formula	symmetry	theory	max. atomic-sphere spin moment m_s [μB]	relative energy of the lowest-lying non-altermagnetic spin structure (lowest altermagnet taken as zero) [meV per magnetic atom]
AgMnO2	#63	r²SCAN+U	3.35	-7.9
CuMnSbO6	#102	r²SCAN+U	2.59	-19